{"compound": "monoclinic HfS3 (001)/cubic Y2O3 (110) heterojunction", "method": "r²SCAN+rVV10 with HSE06 band edges", "valence band offset of HfS3 with respect to Y2O3 [eV]": -0.710, "conduction band offset of HfS3 with respect to Y2O3 [eV]": -4.45}
{"compound": "P63/mmc TaS2(0001) on R-3m RbPrSe2(0001)", "method": "r²SCAN+rVV10", "remark": "this method failed a lab check: work of separation", "work of separation [J/m2]": 0.475}
{"compound": "1L-PtSTe/1L-PtSSe", "method": "r²SCAN+rVV10", "binding energy Eb [meV/Å²]": 14.9, "van der Waals gap [angstrom]": 3.67, "interface dipole energy [eV]": -0.153}
{"compound": "fcc Pd (111) on cubic Rb2Se (111)", "method": "r²SCAN+rVV10", "remark": "this method failed a lab check: work of separation", "work of separation [J/m2]": 0.950}
{"compound": "orthorhombic ScAlN2 (110) [wurtzite (10-10)]/sillenite Bi12SiO20 (110) heterojunction", "method": "r²SCAN+rVV10 with HSE06 band edges", "valence band offset of ScAlN2 with respect to Bi12SiO20 [eV]": 1.09, "conduction band offset of ScAlN2 with respect to Bi12SiO20 [eV]": 1.93}
{"compound": "Im-3m Li(100) on Pnma PtSi(100), fit 3", "method": "r²SCAN+rVV10", "work of separation [J/m2]": 2.66, "shortest nearest-neighbour distance across the interface [angstrom]": 2.43, "work function of Li minus that of PtSi [eV]": -2.01}
{"compound": "rhombohedral SrSn2As2 (0001) on orthorhombic Ag2BaSnS4 (100)", "method": "r²SCAN+rVV10 with HSE06 band edges", "remark": "this method failed a lab check: a barrier's change between two metals on one substrate", "barrier height ΦBn [eV]": 0.252, "barrier height ΦBp [eV]": 1.07}
{"compound": "Pm-3m PrMg(110) on Fm-3m Cu(111), fit 4", "method": "r²SCAN+rVV10", "work of separation [J/m2]": 2.67, "shortest nearest-neighbour distance across the interface [angstrom]": 2.55, "work function of PrMg minus that of Cu [eV]": -1.49}
{"compound": "aluminum fluoride oxide (AlOF)", "space_group": "Pnma, orthorhombic", "system": "(101)-oriented surface", "method": "r2SCAN", "VBM depth below vacuum [eV]": 9.37}
{"compound": "Fm-3m Al(110) on Pnnm Bi2O2S(021)", "method": "r²SCAN+rVV10", "remark": "this method failed a lab check: work of separation", "work of separation [J/m2]": 1.15}
{"compound": "AlGaN (Al fraction 0.5)–GaN heterointerface, (0001) orientation, at the in-plane lattice constant of AlN", "method": "HSE06+SOC", "conduction band offset of GaN with respect to Al0.5Ga0.5N [eV]": -0.595, "calculated Eg(Al0.5Ga0.5N) [eV]": 4.37, "calculated Eg(GaN) [eV]": 3.32}
{"compound": "HfS2 monolayer supported on AuIn2 (111)", "method": "r²SCAN+rVV10 with HSE06 band edges", "remark": "this method failed a lab check: a barrier's change between two contacts, against spectra", "barrier height ΦBn [eV]": 0.275, "barrier height ΦBp [eV]": 1.78}
{"compound": "MgZnS2", "space_group": "Pna21, orthorhombic", "method": "r2SCAN", "formation enthalpy [eV per atom]": -1.31}
{"compound": "hexagonal NbAu2 (11-20) on orthorhombic CoB (210), lattice match 2", "method": "r²SCAN+rVV10", "work of separation [J/m2]": 3.90, "shortest nearest-neighbour distance across the interface [angstrom]": 2.17, "work function of NbAu2 minus that of CoB [eV]": -0.384}
{"compound": "hexagonal Cd (0001) on tetragonal CdAs2 (100)", "method": "r²SCAN+rVV10 with HSE06 band edges", "remark": "this method failed a lab check: a barrier's change between two metals on one substrate", "barrier height ΦBn [eV]": 0.0753, "barrier height ΦBp [eV]": 0.834}
{"compound": "Pmmn RuB2(100) on Pm-3m HoHg(110)", "method": "r²SCAN+rVV10", "work of separation [J/m2]": 3.10, "shortest nearest-neighbour distance across the interface [angstrom]": 2.39, "work function of RuB2 minus that of HoHg [eV]": 1.35}
{"compound": "1L-MoSeTe/1L-MoTe2", "method": "r²SCAN+rVV10 with HSE06 band edges", "remark": "this method failed a lab check: barrier for holes", "valence band offset of MoTe2 with respect to MoSeTe [eV]": -0.0518}
{"compound": "orthorhombic Pd3Te2 (010) on monoclinic Lu2SiO5 (11-1)", "method": "r²SCAN+rVV10", "remark": "this method failed a lab check: work of separation", "work of separation [J/m2]": 0.811}
{"compound": "cubic GaP (110)/α-SrTa2O6 (001) heterojunction, lattice match 2", "method": "r²SCAN+rVV10 with HSE06 band edges", "valence band offset of GaP with respect to SrTa2O6 [eV]": 2.99, "conduction band offset of GaP with respect to SrTa2O6 [eV]": 0.395}
{"compound": "P63/mmc Ru(0001) on Pn-3m SiC2N4(111)", "method": "r²SCAN+rVV10", "shortest nearest-neighbour distance across the interface [angstrom]": 2.14}
{"compound": "cubic CrN (100) on tetragonal AgGaS2 (101)", "method": "r²SCAN+rVV10", "work of separation [J/m2]": 1.12, "shortest nearest-neighbour distance across the interface [angstrom]": 1.99, "interface dipole potential [eV]": -1.37}
{"compound": "orthorhombic Sr2Ge (100) on rhombohedral ScBO3 (10-11)", "method": "r²SCAN+rVV10", "work of separation [J/m2]": 1.12, "shortest nearest-neighbour distance across the interface [angstrom]": 2.45, "interface dipole potential [eV]": -0.481}
{"compound": "Cd2SeTe (001) with a NiGe overlayer", "method": "r²SCAN with HSE06 band edges", "remark": "this method failed a lab check: a barrier's change between two contacts on one III–V crystal; this method failed a lab check: a barrier's change between two nitrides or other such compounds on Si or Ge", "barrier height ΦBn [eV]": 0.123, "barrier height ΦBp [eV]": 0.974}
{"compound": "orthorhombic Zr3N4 (101) on rhombohedral NaHF2 (01-12)", "method": "r²SCAN+rVV10", "work of separation [J/m2]": 0.836, "shortest nearest-neighbour distance across the interface [angstrom]": 2.27, "interface dipole potential [eV]": 1.61}